| Crystal | Symmetry | System | Method | Result |
|---|---|---|---|---|
| ZrCuGa | P63mc | - | GGA-PBE | volume 17 Å^3/atom |
| Tl2ZnSe2 | C2/m | no spin | r2SCAN+rVV10 | calculated smallest direct band-gap energy Eg,dir 1.46 eV |